Calculated properties

Formula & Case & Functional & Remark & Result \\
\hline
hydroxylated α-Al2O3(0001), with 15.3 bridging OH per nm² & reaction O-InMe2* + H2O → O-InMe(OH)* + CH4 (co-reactant's ligand exchange; following O-H* + InMe3 → O-InMe2* + CH4; the grafted In is bonded to one O and one OH of the surface), simulation cell of area 1.37 nm² & transition-state theory on RPBE//r2SCAN+rVV10 & r2SCAN+rVV10 missed its lab check on barriers & lg(r/s⁻¹) per vacant site for reaction from the gas phase at 100 °C and 1 Torr -6.2; lg(r/s⁻¹) per vacant site for reaction from the gas phase at 200 °C and 1 Torr -4.3; lg(r/s⁻¹) per vacant site for reaction from the gas phase at 300 °C and 1 Torr -3.1; lg(r/s⁻¹) per vacant site for reaction from the gas phase at 400 °C and 1 Torr -2.1; common logarithm of the rate coefficient in s⁻¹ for reaction from the adsorbed state at T = 100 °C 1.4; common logarithm of the rate coefficient in s⁻¹ for reaction from the adsorbed state at T = 200 °C 3.9 \\
Si–F bond cleavage in Si(OH)3-F by H2O in aqueous solution & associative route in pure H₂O, 6 explicit waters in addition to the reactants & ωB97M-V/C-PCM//B3LYP-D4 & this method missed its lab check & Gibbs energy of activation at 25 °C taken as the largest increase from the reactants or any preceding minimum 72.8 kJ/mol; decadic logarithm of the Eyring–Polanyi rate per bond in s⁻¹ at 25 °C in neat water 0.0 \\